Simulation summary

Task: estimate the r2SCAN result for silicon replacing aluminum in tetragonal Al<sub>3</sub>Ti (titanium trialuminide) (space group I4/mmm, no. 139) (Al site, Wyckoff position 4d, Al3Ti-type (D0_22)) (remark: not checked against measurements).
Answer: E<sub>f</sub> − E<sub>f</sub>,min for Si sites, Al-rich limit bounded by zero native defect formation energy 0.07 eV, E<sub>f</sub> − E<sub>f</sub>,min for Si sites, Ti-rich limit bounded by zero native defect formation energy 0.07 eV and formation energy above that of the most favorable Si site, for chemical potentials at the middle of their allowed range 0.07 eV

Q: What does r2SCAN give for the silicon interstitial in trigonal Al<sub>3</sub>Ni<sub>2</sub> (space group P-3m1, no. 164) (remark: not checked against measurements)?
A: The E<sub>f</sub> − E<sub>f</sub>,min for Si sites, Ni-rich limit bounded by zero native defect formation energy is 1.80 eV, the E<sub>f</sub> − E<sub>f</sub>,min for Si sites, Al-rich limit bounded by zero native defect formation energy is 1.17 eV and the formation energy above that of the most favorable Si site, for chemical potentials at the middle of their allowed range is 1.47 eV.

Task: estimate the PBEsol result for silicon replacing ruthenium in tetragonal Al<sub>3</sub>Ru<sub>2</sub> (space group I4/mmm, no. 139) (remark: not checked against measurements).
Answer: E<sub>f</sub> − E<sub>f</sub>,min for Si sites, Ru-rich limit bounded by zero native defect formation energy 4.52 eV, E<sub>f</sub> − E<sub>f</sub>,min for Si sites, Al-rich limit bounded by zero native defect formation energy 0.89 eV and formation energy above that of the most favorable Si site, for chemical potentials at the middle of their allowed range 2.70 eV

Q: What does PBEsol give for silicon replacing aluminum in tetragonal Al<sub>3</sub>Zr (zirconium trialuminide) (space group I4/mmm, no. 139) (Al sublattice 4d, Strukturbericht D0_23) (remark: not checked against measurements)?
A: The E<sub>f</sub> − E<sub>f</sub>,min for Si sites, Al-rich limit bounded by zero native defect formation energy is 0.19 eV, the E<sub>f</sub> − E<sub>f</sub>,min for Si sites, Zr-rich limit bounded by zero native defect formation energy is 0.19 eV and the formation energy above that of the most favorable Si site, for chemical potentials at the middle of their allowed range is 0.19 eV.